Computed values

r2SCAN+rVV10 run on polar Pca2₁ phase of ZrO₂ with 6.25 cat.% Bi and compensating vacancies on 1.56% of O sites, zero stress, one Zr₃₀Bi₂O₆₃ SQS supercell, coherent switching, oxygen moving across the cation planes, Pbcm pathway finished: volume per cation site (at the transition state) = 33.60 Å³, theoretical band gap (at the transition state) = 2.9 eV
r2SCAN+rVV10 run on Pca21-phase Hf₀.₅Zr₀.₅O₂ doped with 3.12% Y and 3.12% Gd (cation-site basis) and containing 1.56% compensating O vacancies (O-site basis), zero stress, single Hf₁₅Zr₁₅YGdO₆₃ SQS, homogeneous polarization switching via the tetragonal phase (remark: 4f levels left out) finished: volume per cation site (at the transition state) = 33.88 Å³, theoretical band gap (at the transition state) = 4.2 eV
r2SCAN+rVV10 run on wurtzite Al₀.₆₇Sc₀.₃₃N alloyed with La at 4.17% of the cation sites, zero stress, one Al₃₀Sc₁₆La₂N₄₈ SQS supercell, coherent switching path through the planar layered-hexagonal structure finished: volume per cation site (at the transition state) = 22.77 Å³, c/a ratio (at the transition state) = 1.270, theoretical band gap (at the transition state) = 1.7 eV
r2SCAN+rVV10 run on ZrO₂ + 12.5 at.% In (cation basis), orthorhombic Pbca, antipolar, with 3.12% of O sites empty to balance the dopant charge, cell and ions relaxed to zero stress, single Zr₂₈In₄O₆₂ SQS cell finished: volume per cation site = 33.95 Å³
r2SCAN+rVV10 run on polar orthorhombic Pca2_1 phase of HfO₂ with 12.5% of its cations replaced by Al clustered on neighbouring sites and 3.12% of its O sites vacant for charge compensation, uniform P → −P switching, polar ↔ spacer layer conversion, unstressed Hf₂₈Al₄O₆₂ cell finished: volume per cation site (at the transition state) = 33.00 Å³, theoretical band gap (at the transition state) = 4.2 eV
r2SCAN+rVV10 run on wurtzite-type GaN doped with magnesium on 2.08% of the cation sites and oxygen on 2.08% of the anion sites, 0 GPa, one Ga₄₇MgN₄₇O quasirandom supercell, lowest of the unconstrained ferroelectric switching paths found, 48 formula units finished: volume per cation site (at the transition state) = 23.20 Å³, c/a ratio (at the transition state) = 1.640, theoretical band gap (at the transition state) = 2.2 eV
r2SCAN+rVV10 run on wurtzite GaN with B on 8.33% of the cation sites, (0001) film at 0% biaxial strain, one quasi-random Ga44B4N48 cell, lowest unconstrained path found for polarization reversal in 48 formula units finished: volume per cation site (at the transition state) = 22.03 Å³, c/a ratio (at the transition state) = 1.667, theoretical band gap (at the transition state) = 2.4 eV
r2SCAN+rVV10 run on wurtzite GaN alloyed with Dy at 25% of the cation sites, cell and ions relaxed to zero stress, single Ga₃₆Dy₁₂N₄₈ SQS cell finished: volume per cation site = 25.49 Å³, c/a ratio = 1.582, mean internal parameter u = 0.3852
r2SCAN+rVV10 run on polar orthorhombic (Pca21) ZrO2 with Ti on 9.38% of the cation sites, stress-free, one quasi-random Zr29Ti3O64 cell, uniform polarization reversal through the tetragonal structure finished: volume per cation site (at the transition state) = 33.71 Å³, theoretical band gap (at the transition state) = 3.5 eV
r2SCAN+rVV10 run on polar orthorhombic (Pca21) ZrO2 with Ba on 3.12% of the cation sites and compensating vacancies on 1.56% of the O sites, (001) film at -2% biaxial strain, one quasi-random Zr31BaO63 cell, lowest unconstrained path found for polarization reversal in 32 formula units finished: volume per cation site (at the transition state) = 33.36 Å³, theoretical band gap (at the transition state) = 4.2 eV
r2SCAN+rVV10 run on gallium-doped tetragonal Hf₀.₅Zr₀.₅O₂ (space group P42/nmc) with Ga on 12.5% of its cation sites and compensating vacancies on 3.12% of its O sites, in-plane cell vectors of the polar phase's (111) plane scaled by -2% biaxial strain, own orientation of lowest energy, one special quasi-random Hf₁₄Zr₁₄Ga₄O₆₂ cell (remark: the tetragonal cell is distorted, and is tetragonal only on average) finished: volume per cation site = 32.68 Å³, mean in-plane stress (positive if tensile) = -2.6 GPa
r2SCAN+rVV10 run on Sc+Mo co-substituted ZrO₂ with the tetragonal P42/nmc structure (cation-site fractions: 6.25% Sc, 3.12% Mo), cell and ions relaxed to zero stress, single Zr₂₉Sc₂MoO₆₄ SQS cell finished: volume per cation site = 33.50 Å³
r2SCAN+rVV10 run on polar orthorhombic (Pca21) ZrO2 with Ga on 6.25% of the cation sites and compensating vacancies on 1.56% of the O sites, (001) film at +2% biaxial strain, one quasi-random Zr30Ga2O63 cell finished: volume per cation site = 34.70 Å³, mean polar displacement of the anions from their fluorite sites = 0.214 Å, mean in-plane stress (positive if tensile) = 7.2 GPa
r2SCAN+rVV10 run on La-substituted Al₀.₇₅Sc₀.₂₅N in the layered hexagonal phase, kept flat, with La at 16.7% cation-site occupancy, epitaxial constraint: wurtzite-phase (0001), biaxial strain +3%, single quasirandom configuration, Al₂₈Sc₁₂La₈N₄₈ finished: volume per cation site = 24.35 Å³, c/a ratio = 1.352, mean in-plane stress (positive if tensile) = -7.0 GPa
r2SCAN+rVV10 run on polar Pca2₁ phase of HfO₂ with 3.12 cat.% Ba and compensating vacancies on 1.56% of O sites, in-plane cell vectors of the polar phase's (111) plane scaled by -3% biaxial strain, own orientation of lowest energy, one special quasi-random Hf₃₁BaO₆₃ cell finished: volume per cation site = 32.20 Å³, mean in-plane stress (positive if tensile) = -13.6 GPa
r2SCAN+rVV10 run on Hf₀.₅Zr₀.₅O₂ in the tetragonal P42/nmc phase with 9.38% titanium substitution on the cation sublattice, cell and ions relaxed to zero stress, single Zr₁₅Hf₁₄Ti₃O₆₄ SQS cell finished: volume per cation site = 33.33 Å³
r2SCAN+rVV10 run on Sr and Ti co-doped wurtzite GaN (12.5% and 12.5% of cation sites, respectively), zero stress, one Ga₃₆Sr₆Ti₆N₄₈ SQS supercell, coherent switching path through the planar layered-hexagonal structure finished: volume per cation site (at the transition state) = 24.22 Å³, c/a ratio (at the transition state) = 1.372, theoretical band gap (at the transition state) = 1.4 eV
r2SCAN+rVV10 run on polar orthorhombic (Pca21) HfO2 with Sc on 6.25% of the cation sites, compensating vacancies on 1.56% of the O sites and uncompensated vacancies on 1.56% of the O sites, stress-free, one quasi-random Hf30Sc2O62 cell, uniform polarization reversal through the tetragonal structure finished: volume per cation site (at the transition state) = 33.04 Å³, theoretical band gap (at the transition state) = 1.8 eV
r2SCAN+rVV10 run on layered hexagonal (held flat) AlN with Si on 12.5% of the cation sites and compensating vacancies on 4.17% of the cation sites, stress-free, one quasi-random Al40Si6N48 cell finished: volume per cation site = 19.04 Å³, c/a ratio = 1.268
r2SCAN+rVV10 run on wurtzite ZnO alloyed with Cd at 25% of the cation sites, cell and ions relaxed to zero stress, single Zn₃₆Cd₁₂O₄₈ SQS cell finished: volume per cation site = 25.30 Å³, c/a ratio = 1.597, mean internal parameter u = 0.3824
r2SCAN+rVV10 run on polar orthorhombic (Pca21) HfO2 with Mg on 3.12% of the cation sites and compensating vacancies on 1.56% of the O sites, (001) film at +3% biaxial strain, one quasi-random Hf31MgO63 cell, uniform polarization reversal with the polar and spacer layers swapping roles finished: volume per cation site (at the transition state) = 34.61 Å³, theoretical band gap (at the transition state) = 4.2 eV
r2SCAN+rVV10 run on rock-salt Al₀.₇₅Sc₀.₂₅N with 12.5% Si substitution and 4.17% compensating cation vacancies (both per cation site), cell and ions relaxed to zero stress, single Al₂₈Sc₁₂Si₆N₄₈ SQS cell finished: volume per cation site = 17.97 Å³
r2SCAN+rVV10 run on polar Pca2₁ phase of Hf₀.₅Zr₀.₅O₂ with 3.12 cat.% Sr and compensating vacancies on 1.56% of O sites, cell and ions relaxed to zero stress, single Zr₁₆Hf₁₅SrO₆₃ SQS cell finished: volume per cation site = 33.77 Å³, mean polar displacement of the anions from their fluorite sites = 0.280 Å
r2SCAN+rVV10 run on polar Pca2₁ phase of ZrO₂ with 3.12 cat.% Sr and compensating vacancies on 1.56% of O sites, in-plane cell vectors of the polar phase's (001) plane scaled by -2% biaxial strain, own orientation of lowest energy, one special quasi-random Zr₃₁SrO₆₃ cell finished: volume per cation site = 34.06 Å³, mean in-plane stress (positive if tensile) = -1.0 GPa
r2SCAN+rVV10 run on Mg and Hf co-doped wurtzite AlN (4.17% and 4.17% of cation sites, respectively), zero stress, one Al₄₄Mg₂Hf₂N₄₈ SQS supercell, coherent switching path through the planar layered-hexagonal structure finished: volume per cation site (at the transition state) = 20.13 Å³, c/a ratio (at the transition state) = 1.303, theoretical band gap (at the transition state) = 3.5 eV
r2SCAN+rVV10 run on polar Pca2₁ phase of HfO₂ with 18.8 cat.% Al and compensating vacancies on 4.69% of O sites, 0 GPa, one Hf₂₆Al₆O₆₁ quasirandom supercell, lowest of the unconstrained ferroelectric switching paths found, 32 formula units (remark: the polar phase is strongly distorted) finished: volume per cation site (at the transition state) = 32.59 Å³, theoretical band gap (at the transition state) = 4.5 eV
r2SCAN+rVV10 run on polar orthorhombic (Pca21) ZrO2 with La on 12.5% of the cation sites and Ta on 12.5% of the cation sites, stress-free, one quasi-random Zr24La4Ta4O64 cell, lowest unconstrained path found for polarization reversal in 32 formula units (remark: the polar phase is strongly distorted) finished: volume per cation site (at the transition state) = 35.65 Å³, theoretical band gap (at the transition state) = 4.2 eV
r2SCAN+rVV10 run on antipolar orthorhombic (Pbca) HfO2 with uncompensated vacancies on 1.56% of the O sites, clamped to the polar phase's (001) plane at -2% biaxial strain, in its own lowest orientation, Hf32O63 cell finished: volume per cation site = 32.89 Å³, mean in-plane stress (positive if tensile) = 0.9 GPa
r2SCAN+rVV10 run on polar Pca2₁ phase of ZrO₂ with 3.12 cat.% Ca and compensating vacancies on 1.56% of O sites, film orientation (001), -1% biaxial strain, Zr₃₁CaO₆₃ simulation cell, one quasi-random structure finished: volume per cation site = 33.61 Å³, mean polar displacement of the anions from their fluorite sites = 0.283 Å, mean in-plane stress (positive if tensile) = -4.6 GPa
r2SCAN+rVV10 run on wurtzite AlN with Be on 2.08% of the cation sites and O on 2.08% of the anion sites, stress-free, one quasi-random Al47BeN47O cell finished: volume per cation site = 20.65 Å³, c/a ratio = 1.600, mean internal parameter u = 0.3811
r2SCAN+rVV10 run on antipolar orthorhombic (Pbca) Hf0.5Zr0.5O2 with Al on 12.5% of the cation sites and Ta on 12.5% of the cation sites, stress-free, one quasi-random Hf12Zr12Al4Ta4O64 cell finished: volume per cation site = 32.11 Å³
r2SCAN+rVV10 run on polar Pca2₁ phase of ZrO₂ with 6.25 cat.% Mg and compensating vacancies on 3.12% of O sites, film orientation (001), 0% biaxial strain, Zr₃₀Mg₂O₆₂ simulation cell, one quasi-random structure (remark: the polar phase is strongly distorted) finished: volume per cation site = 33.79 Å³, mean polar displacement of the anions from their fluorite sites = 0.205 Å, mean in-plane stress (positive if tensile) = 0.4 GPa